DFT-PBEsol predicts that Ga4CO4 (I-4) (+1.5% uniaxial strain along [110]) has a volume per atom of 13.0 Å^3/atom.